Simulation summary

r²SCAN+rVV10 gives a free-standing (011) film of 8 cation layers cut from antipolar orthorhombic (Pbca) ZrO2 (indexed on a 10.1 × 5.3 × 5.1 Å cell, with 3 H2O taken up on each face per 74 Å² cell) (remark: not checked against measurements; sensitive to the arrangement of H) an average cation Bader charge in cation layer 1 (counted from the surface with the higher vacuum level) of 2.66 e, an average cation Bader charge in cation layer 2 (counted from the surface with the higher vacuum level) of 2.68 e, an average cation Bader charge in cation layer 3 (counted from the surface with the higher vacuum level) of 2.68 e, an average cation Bader charge in cation layer 4 (counted from the surface with the higher vacuum level) of 2.68 e, an average cation Bader charge in cation layer 5 (counted from the surface with the higher vacuum level) of 2.68 e and an average cation Bader charge in cation layer 6 (counted from the surface with the higher vacuum level) of 2.68 e.